Calculated properties

formula, system, method, remark, lower limit of log10 r_uptake(Cu(111)) − log10 r_uptake(TiO2) at 150 °C, lower limit of log10 r_uptake(Cu(111)) − log10 r_uptake(TiO2) at 250 °C, lower limit of log10 r_uptake(Cu(111)) − log10 r_uptake(TiO2) at 350 °C, "maximum log10 ratio of uptake rates, Cu(111) over TiO2, at 150 °C (upper bound)", "maximum log10 ratio of uptake rates, Cu(111) over TiO2, at 250 °C (upper bound)", "maximum log10 ratio of uptake rates, Cu(111) over TiO2, at 350 °C (upper bound)"
bare Cu(111) versus amorphous TiO2 with 4.1 OH per nm², "initial uptake of HfCl4 after the inhibitor trimethoxy(propyl)silane (100 Pa; a layer with a one-molecule gap in each cell wherever it stays), precursor at 10 Pa", transition-state theory on r2SCAN+rVV10 (no better than guessing on published processes), "this method missed its lab check on sticking probabilities; first steps on ideal surfaces, not a film's selectivity; one patch of a glass that a learned potential made; the limits are for a further step that takes 1 s or no time; this approach missed its lab check on selectivity; uptake on TiO2 may be too high", -3.0, -5.5, -7.2, 0.0, 0.0, 0.0